Simulation summary

Task: estimate the r2SCAN result for monoclinic CaSbF5 [C2/c].
Answer: shortest Sb–F bond length 2.14 Å and shortest Ca–F bond length 2.21 Å

Q: What does r²SCAN+U+rVV10 give for NiRe2O8 [C2/m]?
A: The shortest Re–O bond length is 1.71 Å and the shortest Ni–O bond length is 2.01 Å.

Task: estimate the r²SCAN+rVV10 result for monoclinic Sr3CaPa2P6 [C2/m].
Answer: shortest Pa–P bond length 2.77 Å, shortest Ca–P bond length 2.95 Å and shortest Sr–P bond length 3.00 Å

Task: estimate the r²SCAN+rVV10 result for monoclinic NiSnTe4 [P2/m].
Answer: shortest Ni–Te bond length 2.55 Å and shortest Sn–Te bond length 2.94 Å

Q: What does r2SCAN give for cubic Zr6Pt7Al16 [Fm-3m]?
A: The shortest Pt–Al bond length is 2.52 Å and the shortest Zr–Al bond length is 2.91 Å.

Task: estimate the r2SCAN result for orthorhombic Li5SbS4 [Immm].
Answer: shortest Li–S bond length 2.42 Å and shortest Sb–S bond length 2.73 Å

Task: estimate the r2SCAN result for Sc3Ni2Al7 [R-3m].
Answer: shortest Ni–Al bond length 2.42 Å, shortest Al–Al bond length 2.60 Å, shortest Sc–Ni bond length 3.04 Å and shortest Sc–Al bond length 3.09 Å

Q: What does r²SCAN+rVV10 give for RbBaAsI6 [P312]?
A: The shortest As–I bond length is 2.88 Å, the shortest Ba–I bond length is 3.42 Å and the shortest Rb–I bond length is 3.61 Å.

Task: estimate the r2SCAN result for HfZr2IrCu2Al3 [Amm2].
Answer: shortest Cu–Al bond length 2.50 Å, shortest Ir–Al bond length 2.59 Å, shortest Hf–Ir bond length 2.71 Å and shortest Zr–Ir bond length 2.75 Å

Q: What does r2SCAN give for trigonal Ac2PH2I [P-3m1]?
A: The shortest Ac–H bond length is 2.52 Å, the shortest Ac–P bond length is 3.10 Å and the shortest H–I bond length is 3.39 Å.

Q: What does r2SCAN give for Cs2LiFeH6 [P-3m1]?
A: The shortest Fe–H bond length is 1.61 Å, the shortest Li–H bond length is 1.95 Å and the shortest Cs–H bond length is 3.14 Å.

Task: estimate the r²SCAN+U result for K2NaPuBr6 [P21/c].
Answer: shortest Pu–Br bond length 2.87 Å, shortest Na–Br bond length 2.95 Å and shortest K–Br bond length 3.30 Å

Q: What does r2SCAN give for monoclinic Mg5P8 [C2/m]?
A: The shortest P–P bond length is 2.13 Å and the shortest Mg–P bond length is 2.69 Å.

Task: estimate the r²SCAN+rVV10 result for triclinic C11H9AgClN3S [P-1].
Answer: shortest C–H bond length 1.08 Å, shortest C–N bond length 1.29 Å, shortest C–C bond length 1.35 Å, shortest C–S bond length 1.74 Å, shortest Ag–C bond length 2.08 Å and shortest Ag–Cl bond length 2.41 Å

Q: What does r2SCAN give for Ca2La [C2/m]?
A: The shortest La–La bond length is 3.65 Å and the shortest Ca–Ca bond length is 3.80 Å.

Task: estimate the r2SCAN result for tetragonal LaRh2Ga2 [P4/nmm].
Answer: shortest Rh–Ga bond length 2.49 Å and shortest La–Rh bond length 3.23 Å

Q: What does r²SCAN+rVV10 give for C24H30N4NiO2 [P-1]?
A: The shortest H–C bond length is 1.08 Å, the shortest C–O bond length is 1.28 Å, the shortest N–C bond length is 1.33 Å and the shortest Ni–O bond length is 1.82 Å.

Task: estimate the r2SCAN result for MgCu5 [P-62m].
Answer: shortest Cu–Cu bond length 2.52 Å and shortest Mg–Cu bond length 2.62 Å

Task: estimate the r2SCAN result for tetragonal Hf3In4 [P4/mbm].
Answer: shortest Hf–In bond length 3.04 Å

Q: What does r²SCAN+U give for hexagonal BaMnO3 [P-6m2]?
A: The shortest Mn–O bond length is 1.89 Å and the shortest Ba–O bond length is 2.83 Å.

Task: estimate the r2SCAN result for K4HgF6 [R-3c].
Answer: shortest Hg–F bond length 2.30 Å and shortest K–F bond length 2.62 Å

Task: estimate the r²SCAN+rVV10 result for rhombohedral Rb3Ac3NpSe8 [R-3m].
Answer: shortest Np–Se bond length 2.87 Å, shortest Ac–Se bond length 3.10 Å and shortest Rb–Se bond length 3.47 Å

Task: estimate the r2SCAN result for monoclinic CsGa2H3P2O10 [P21/c].
Answer: shortest H–O bond length 0.97 Å, shortest P–O bond length 1.53 Å, shortest Ga–O bond length 1.95 Å and shortest Cs–O bond length 3.10 Å

Task: estimate the r²SCAN+rVV10 result for monoclinic P2N6H10S [P21/c].
Answer: shortest N–H bond length 1.01 Å, shortest P–N bond length 1.59 Å and shortest P–S bond length 2.01 Å